Ni₂LiO₂F (#129) / r²SCAN+U / ρ 5.45 g/cm^3 / formation energy ΔEcp relative to the most competing phases 35 meV atom⁻¹
InPdSc (#189) / PBE / net spin moment 0.00 μB per atom
NbMo2Al (P42/mmc), (001) surface, another cut / r2SCAN / surface energy per unit area 2.71 J/m^2
MnO2 (Fd-3m) / r²SCAN+U / theoretical Eg^dir 2.39 eV; vs expt.: MnO2 (pyrolusite, P42/mnm): band gap 0.25 eV
Bi₇SnCd₄ (#3) / r2SCAN / theoretical bandgap 0.00 eV
CdSrO₂ (#47) / HSE06 / theoretical Eg^dir 2.48 eV / ρ 6.45 g/cm^3 / formation energy ΔEcp relative to the most competing phases 32 meV atom⁻¹
Ba2IBrF2 (P4/nmm) / r2SCAN / atomic volume 27.6 Å³/atom
Be₄LiPSe₃ (#156) / the learned potential PET-MAD, at its own relaxed structure and not DFT's / equilibrium volume predicted by a machine-learned interatomic potential 16.13 Å³/atom / ΔEf (MLIP-only relaxation) -0.810 eV atom⁻¹ / energy relative to competing phases after MLIP-only relaxation 43 meV atom⁻¹
Ni₂Sr (#227) / r2SCAN / net spin moment 0.08 μB per atom
SnSe (#164), NSP calculation / PBE / ρ 4.60 g/cm^3 / E_coh 3.29 eV atom⁻¹; vs expt.: SnSe (Pnma): density 6.18 g/cm³ (theoretical (fully dense) density), cohesive energy 619 kJ/mol (heats of formation)
Be₂Sc (#191) / PBE / atomic volume 13.8 Å³/atom
Ac3Bi2Sb (P4/nmm) / r2SCAN / atomic volume 40.5 Å³/atom
CaCsCl₃ (#140) / r²SCAN0 / atomic volume 31.6 Å³/atom
Mo₃SeI₄ (#12) / r2SCAN / net spin moment 0.00 μB per atom
PbCO3 (R-3c) / r2SCAN / formation enthalpy -1.46 eV atom⁻¹; vs expt.: PbCO3 (orthorhombic, Pnma): formation enthalpy -699.1 kJ/mol (298 K)
Zr8H9 (F-43m) / PBEsol / ρ 5.85 g/cm^3 / density of states at the Fermi level 0.69 per eV per atom
OsCl₄ (#65) / r2SCAN / formation enthalpy -0.62 eV atom⁻¹; vs expt.: OsCl4 (phase not stated): formation enthalpy -254.8 kJ/mol (298 K)
HfMo2O8 (P-3m1) / r²SCAN+D4 / net spin moment 0.00 μB per atom
K2MgCrF6 (P4/mbm) / r²SCAN+U (remark: the magnetic order is undecided) / net spin moment 0.40 μB per atom
RbAlF4 (Cmcm) / r²SCAN+rVV10 / theoretical bandgap 7.78 eV
LiZnP (F-43m) / DD-RSH-CAM with spin-orbit coupling / theoretical bandgap 1.95 eV; vs expt.: band gap 2.04 eV (direct)
LuOBr (#62) / HSE06 / theoretical Eg^dir 5.54 eV
SnBeF₄ (#11) / HSE06+D3 / formation enthalpy -2.83 eV atom⁻¹
V₂BaO₄ (#11) / r2SCAN / net spin moment 0.00 μB per atom
NiMgO₂ (#123), double counting: following, kelvin: 600 / PBEsol+DMFT at 600 K / magnetic-ion character at the poorer band edge in DMFT, set to 0 if gapless or if a wide band determines the gap 50 %
NiFeB₂ (#26) / PBE / ρ 7.16 g/cm^3 / formation energy ΔEcp relative to the most competing phases -9 meV atom⁻¹ / E_coh 5.87 eV atom⁻¹ / density of states at the Fermi level 0.14 per eV per atom
In₂Ba₃O₄S₂ (#38) / r²SCAN+rVV10 / atomic volume 22.9 Å³/atom
Zr₅Cs₂Xe₃S₁₀ (#12) / r2SCAN / theoretical bandgap 0.00 eV
Ir₃LaB₂ (#191) / PBE / net spin moment 0.00 μB per atom
Na5Cr3F14 (P21/c) / r²SCAN+U (remark: the magnetic order is undecided) / maximum local moment m_max 2.40 μB / magnetization 0.00 T / FM stabilisation energy against the most favourable competing order -1 meV per magnetic atom; vs expt.: Na5Cr3F14 (α): saturation moment per atom 0.135 μB (powder, extrapolated to 0 K)
RuMg₂Y₂ (#139) / PBE / atomic volume 24.1 Å³/atom
AlPtLa (#187) / r2SCAN / formation enthalpy -1.04 eV atom⁻¹